Simulation summary

We ran PBEsol on ZnHg2TeSSe [No. 4] and found that its modulus of rigidity (Hill average) is 17.74 GPa, its Young's modulus (Voigt–Reuss–Hill average) is 47.94 GPa, its ν_VRH is 0.351, its longitudinal sound velocity vl (polycrystalline) is 3.271 km/s, its isotropic aggregate VS is 1.565 km/s and its ΘD (elastic) is 174.8 K.

We ran PBEsol on Na5InO4 (sodium indium oxide) [No. 12] and found that its modulus of rigidity (Hill average) is 24.29 GPa, its Young's modulus (Voigt–Reuss–Hill average) is 62.99 GPa, its largest normal-mode wavenumber at the simulation cell's Brillouin-zone center is 505.1 cm^-1, its ν_VRH is 0.297, its longitudinal sound velocity vl (polycrystalline) is 5.165 km/s and its isotropic aggregate VS is 2.777 km/s.

When In2GaAl3N6 (indium gallium aluminum nitride) [No. 157] is calculated with SevenNet-l3i5 (machine-learned potential), the modulus of rigidity (Hill average) is 79.73 GPa, the Young's modulus (Voigt–Reuss–Hill average) is 205.3 GPa, the C11 is 275.4 GPa, the C12 is 119.2 GPa, the C13 is 89.75 GPa and the C33 is 302.7 GPa.

We ran MACE-MPA-0 (machine-learned potential) on intermetallic AuCu5Al2 [No. 139] and found that its modulus of rigidity (Hill average) is 46.40 GPa, its Young's modulus (Voigt–Reuss–Hill average) is 124.9 GPa, its C11 is 217.8 GPa, its C12 is 67.13 GPa, its C13 is 119.3 GPa and its C33 is 174.1 GPa.

When Ag2ZnGeTe4 [No. 82] is calculated with PBEsol, the modulus of rigidity (Hill average) is 17.27 GPa, the Young's modulus (Voigt–Reuss–Hill average) is 46.38 GPa, the C11 is 64.84 GPa, the C12 is 42.26 GPa, the C13 is 41.99 GPa and the C33 is 60.61 GPa.

When FrFeF6 (francium iron fluoride) [No. 166] is calculated with HSE03, the modulus of rigidity (Hill average) is 4.75 GPa, the Young's modulus (Voigt–Reuss–Hill average) is 12.53 GPa, the C11 is 19.93 GPa, the C12 is 8.52 GPa, the C13 is 5.53 GPa and the C33 is 24.17 GPa.

When intermetallic ScTiMo4 [No. 216] is calculated with PET-MAD-S 1.6 (machine-learned potential), the modulus of rigidity (Hill average) is 75.01 GPa, the Young's modulus (Voigt–Reuss–Hill average) is 195.5 GPa, the C11 is 252.2 GPa, the C12 is 121.7 GPa, the C44 is 82.33 GPa and the ν_VRH is 0.303.

We ran MACE-MPA-0 (machine-learned potential) on CaZrP2O8 [No. 12] and found that its modulus of rigidity (Hill average) is 42.70 GPa, its Young's modulus (Voigt–Reuss–Hill average) is 104.1 GPa, its ν_VRH is 0.219, its longitudinal sound velocity vl (polycrystalline) is 6.081 km/s, its isotropic aggregate VS is 3.647 km/s and its ΘD (elastic) is 500.2 K.

When LaZnSi (lanthanum zinc silicide) [No. 194] is calculated with PET-OMat-S (machine-learned potential), the modulus of rigidity (Hill average) is 54.31 GPa, the Young's modulus (Voigt–Reuss–Hill average) is 130.9 GPa, the C11 is 156.1 GPa, the C12 is 40.19 GPa, the C13 is 42.91 GPa and the C33 is 109.1 GPa.

We ran PET-OMAD-S (machine-learned potential) on BaSrMg4As4 (barium strontium magnesium arsenide) [No. 12] and found that its modulus of rigidity (Hill average) is 32.96 GPa, its Young's modulus (Voigt–Reuss–Hill average) is 80.07 GPa, its largest normal-mode wavenumber at the simulation cell's Brillouin-zone center is 296.0 cm^-1, its mixing enthalpy with respect to P-3m1 BaMg2As2 and P-3m1 SrMg2As2 is 5.327 meV/atom, its ν_VRH is 0.215 and its longitudinal sound velocity vl (polycrystalline) is 4.740 km/s.

When Na2SnF6 (sodium tin fluoride) [No. 162] is calculated with PBEsol, the modulus of rigidity (Hill average) is 22.52 GPa, the Young's modulus (Voigt–Reuss–Hill average) is 57.40 GPa, the C11 is 64.95 GPa, the C12 is 24.88 GPa and the C13 is 33.89 GPa.

When Nb2AgC (niobium silver carbide) [No. 194] is calculated with PET-OMat-S (machine-learned potential), the modulus of rigidity (Hill average) is 61.00 GPa, the Young's modulus (Voigt–Reuss–Hill average) is 160.1 GPa, the C11 is 251.7 GPa, the C12 is 96.57 GPa, the C13 is 95.61 GPa and the C33 is 207.2 GPa.

We ran PET-OMAD-S+D3(BJ) (machine-learned potential) on LiCuInAlTe3S [P1] and found that its modulus of rigidity (Hill average) is 16.87 GPa, its Young's modulus (Voigt–Reuss–Hill average) is 45.17 GPa, its largest normal-mode wavenumber at the simulation cell's Brillouin-zone center is 457.3 cm^-1, its mixing enthalpy with respect to I-4 LiCuInAlTe4 and I-4 LiCuInAlS4 is 11.68 meV/atom, its ν_VRH is 0.339 and its longitudinal sound velocity vl (polycrystalline) is 3.686 km/s.

When Co2AlSi3 (cobalt aluminum silicide) [No. 224] is calculated with PET-OMAD-S (machine-learned potential), the modulus of rigidity (Hill average) is 80.82 GPa, the Young's modulus (Voigt–Reuss–Hill average) is 207.1 GPa, the largest normal-mode wavenumber at the simulation cell's Brillouin-zone center is 396.9 cm^-1, the mixing enthalpy with respect to Fm-3m CoSi2 and Fm-3m CoAl2 is -29.34 meV/atom, the ν_VRH is 0.281 and the longitudinal sound velocity vl (polycrystalline) is 7.349 km/s.

When HfSiC2 [No. 8] is calculated with PET-OMAD-S (machine-learned potential), the modulus of rigidity (Hill average) is 48.64 GPa, the Young's modulus (Voigt–Reuss–Hill average) is 130.7 GPa, the ν_VRH is 0.344, the longitudinal sound velocity vl (polycrystalline) is 5.207 km/s, the isotropic aggregate VS is 2.542 km/s and the ΘD (elastic) is 364.2 K.

When Ag3BiS4 (silver bismuth sulfide) [No. 12] is calculated with MACE-MPA-0 (machine-learned potential) (remark: doubtful: the cell is unstable against strain in DFT), the modulus of rigidity (Hill average) is 14.65 GPa, the Young's modulus (Voigt–Reuss–Hill average) is 40.24 GPa, the ν_VRH is 0.373, the longitudinal sound velocity vl (polycrystalline) is 3.354 km/s, the isotropic aggregate VS is 1.508 km/s and the ΘD (elastic) is 182.7 K.

We ran MACE-MPA-0 (machine-learned potential) on Hf5ZrO6 (hafnium zirconium oxide) [No. 174] and found that its modulus of rigidity (Hill average) is 48.15 GPa, its Young's modulus (Voigt–Reuss–Hill average) is 131.8 GPa, its largest normal-mode wavenumber at the simulation cell's Brillouin-zone center is 476.5 cm^-1, its mixing enthalpy with respect to P-62m ZrO and P-62m HfO is -0.265 meV/atom, its ν_VRH is 0.369 and its longitudinal sound velocity vl (polycrystalline) is 4.457 km/s.

We ran PET-OMat-S (machine-learned potential) on TiCo5S6 [P-31m] and found that its modulus of rigidity (Hill average) is 35.96 GPa, its Young's modulus (Voigt–Reuss–Hill average) is 97.12 GPa, its largest normal-mode wavenumber at the simulation cell's Brillouin-zone center is 352.9 cm^-1, its ν_VRH is 0.351, its longitudinal sound velocity vl (polycrystalline) is 5.270 km/s and its isotropic aggregate VS is 2.528 km/s.

We ran PET-OMat-S (machine-learned potential) on PtAuIn2 [P-3m1] and found that its modulus of rigidity (Hill average) is 22.63 GPa, its Young's modulus (Voigt–Reuss–Hill average) is 61.62 GPa, its C11 is 83.84 GPa, its C12 is 58.69 GPa, its C13 is 53.20 GPa and its C33 is 211.3 GPa.

We ran PBEsol on Sc4GeO8 [No. 12] and found that its modulus of rigidity (Hill average) is 55.79 GPa, its Young's modulus (Voigt–Reuss–Hill average) is 146.7 GPa, its ν_VRH is 0.315, its longitudinal sound velocity vl (polycrystalline) is 7.087 km/s and its isotropic aggregate VS is 3.687 km/s.

We ran PET-OMat-S (machine-learned potential) on intermetallic Pd5Cd [No. 65] and found that its modulus of rigidity (Hill average) is 38.06 GPa, its Young's modulus (Voigt–Reuss–Hill average) is 104.8 GPa, its ν_VRH is 0.377, its longitudinal sound velocity vl (polycrystalline) is 4.163 km/s, its isotropic aggregate VS is 1.848 km/s and its ΘD (elastic) is 246.4 K.

We ran MACE-MPA-0 (machine-learned potential) on Hf2InN (hafnium indium nitride) [No. 166] and found that its modulus of rigidity (Hill average) is 64.58 GPa, its Young's modulus (Voigt–Reuss–Hill average) is 167.9 GPa, its C11 is 225.8 GPa, its C12 is 75.66 GPa, its C13 is 103.3 GPa and its C33 is 246.8 GPa.

We ran PET-OMat-S (machine-learned potential) on Ag3CuS2 (silver copper sulfide) [No. 166] and found that its modulus of rigidity (Hill average) is 9.81 GPa, its Young's modulus (Voigt–Reuss–Hill average) is 27.50 GPa, its C11 is 67.87 GPa, its C12 is 43.89 GPa, its C13 is 40.62 GPa and its C33 is 46.90 GPa.

When Sr3In2As4 [C2/m] is calculated with PBEsol, the modulus of rigidity (Hill average) is 16.17 GPa, the Young's modulus (Voigt–Reuss–Hill average) is 39.47 GPa, the ν_VRH is 0.220, the longitudinal sound velocity vl (polycrystalline) is 3.011 km/s, the isotropic aggregate VS is 1.803 km/s and the ΘD (elastic) is 192.5 K.

When Sr2K2NiO2S2 [No. 139] is calculated with MACE-MPA-0 (machine-learned potential), the modulus of rigidity (Hill average) is 12.65 GPa, the Young's modulus (Voigt–Reuss–Hill average) is 33.34 GPa, the C11 is 58.32 GPa, the C12 is 35.85 GPa, the C13 is 7.29 GPa and the C33 is 60.21 GPa.

We ran PET-OMat-S (machine-learned potential) on intermetallic Hf5Ni3 [No. 123] and found that its modulus of rigidity (Hill average) is 43.54 GPa, its Young's modulus (Voigt–Reuss–Hill average) is 117.5 GPa, its C11 is 191.3 GPa, its C12 is 90.73 GPa, its C13 is 109.0 GPa and its C33 is 166.0 GPa.

We ran PET-OMat-S (machine-learned potential) on Zr4Si2CN [No. 164] and found that its modulus of rigidity (Hill average) is 73.35 GPa, its Young's modulus (Voigt–Reuss–Hill average) is 188.9 GPa, its C11 is 220.7 GPa, its C12 is 101.1 GPa, its C13 is 110.6 GPa and its C33 is 252.5 GPa.

When La3AlO (lanthanum aluminum oxide) [No. 221] is calculated with PET-OMAD-S (machine-learned potential), the modulus of rigidity (Hill average) is 24.11 GPa, the Young's modulus (Voigt–Reuss–Hill average) is 64.11 GPa, the C11 is 118.0 GPa, the C12 is 35.01 GPa, the C44 is 16.50 GPa and the ν_VRH is 0.330.

We ran PET-OMat-S (machine-learned potential) on stannite Cu2MnGeSe4 and found that its modulus of rigidity (Hill average) is 22.28 GPa, its Young's modulus (Voigt–Reuss–Hill average) is 59.25 GPa, its C11 is 77.09 GPa, its C12 is 52.29 GPa, its C13 is 46.81 GPa and its C33 is 75.58 GPa.

When intermetallic Sc2HfPt3 [No. 71] is calculated with SevenNet-l3i5 (machine-learned potential), the modulus of rigidity (Hill average) is 28.02 GPa, the Young's modulus (Voigt–Reuss–Hill average) is 79.09 GPa, the ν_VRH is 0.411, the longitudinal sound velocity vl (polycrystalline) is 3.873 km/s, the isotropic aggregate VS is 1.503 km/s and the ΘD (elastic) is 190.0 K.

We ran PET-OMat-S (machine-learned potential) on Mg2Zn3CdSe6 [P1] and found that its modulus of rigidity (Hill average) is 20.24 GPa, its Young's modulus (Voigt–Reuss–Hill average) is 53.43 GPa, its largest normal-mode wavenumber at the simulation cell's Brillouin-zone center is 275.3 cm^-1, its mixing enthalpy with respect to Cmc21 MgZn2Se3 and Cmc21 MgCd2Se3 is 3.634 meV/atom, its ν_VRH is 0.320 and its longitudinal sound velocity vl (polycrystalline) is 4.132 km/s.

We ran PET-OMAD-S (machine-learned potential) on TaNb3CN [Imm2] and found that its modulus of rigidity (Hill average) is 77.70 GPa, its Young's modulus (Voigt–Reuss–Hill average) is 207.6 GPa, its ν_VRH is 0.336, its longitudinal sound velocity vl (polycrystalline) is 5.656 km/s, its isotropic aggregate VS is 2.810 km/s and its ΘD (elastic) is 392.8 K.